DFT results

## monoclinic Nb1 O10 V3 (Pm, No. 6)
LDA results
hole effective mass (harmonic mean over directions): 2.801 m_e

## PbSb2O6 (P-31m)
optB88-vdW results
enthalpy of formation: -1.42 eV/atom

## monoclinic gallium selenide (C2/m, No. 12), 2D form, 1 layer
HSE06+D3(BJ) results
computed min. direct gap: 2.974 eV
lab value: bulk GaSe (ε, P-6m2): smallest direct gap 2.03 eV (single crystal, 300 K, from excitonic lineshape fit to absorption edge, E perpendicular to c, optical absorption)

## monoclinic Al1 Ga3 Pt2 Si2 Sr2 (C2, No. 5)
LDA results
electronic DOS in a window of about ±0.4 eV centered on the Fermi energy: 0.394 states/eV per atom

## rhombohedral C1 Ge1 Si3(11-20) slab (R-3m, No. 166), 3.6 Å film
r2SCAN+SOC results
remark: doubtful
electronic DOS in a window of about ±0.2 eV centered on the Fermi energy: 0.458 states/eV per atom

## tetragonal Al1 Au2 (I4_1/amd, No. 141), neutral hydrogen in an interstitial position, 30-atom cell
r2SCAN results
max. displacement of host atoms: 0.099 Å

## tetragonal Hf4 N5 (I4/m, No. 87)
vdW-DF results
electronic DOS in a window of about ±0.4 eV centered on the Fermi energy: 0.188 states/eV per atom

## Hf2TlC (P63/mmc), S substituting for C, 25% S
HSE06 results
electronic DOS in a window of about ±0.4 eV centered on the Fermi energy: 0.272 states/eV per atom

## cubic Fe1 Mg6 O8 (Fm-3m, No. 225)
HSE06 results
max. atomic spin moment ms: 1.941 μ_B

## orthorhombic Al1 Hf3 N1 (Cmcm, No. 63)
r2SCAN results
cell volume per atom: 16.6 A^3/atom

## triclinic Cs3 Li4 O8 Rb1 Si2 (P1, No. 1)
r2SCAN results
E_mix (ref. Rb2Li2SiO4 and Cs2Li2SiO4, both P-1): 0.099 meV per atom

## monoclinic Au3 Cu1 Pd2 Sn6 (C2/m, No. 12)
PBEsol results
frequency of the lowest Γ-point optical mode (negative values denote imaginary frequencies): 34.14 1/cm